First-principles data

Q: What does r2SCAN give for the titanium-carbon pair (Ti_Zr–C_O) in monoclinic ZrO₂ (charge +2, at a 3-fold site of O, C1 symmetry, local vibrational mode: the only one)?
A: The proportion of the vibrational mode's kinetic energy localised on the carbon of the defect is 0.67, the mode kinetic energy fraction on O at 1.46 Å from the defect's C is 0.18, the mode kinetic energy fraction on O at 1.49 Å from the defect's C is 0.09 and the kinetic energy fraction of the mode localized on a Ti neighbor at 1.98 Å from the defect C is 0.02.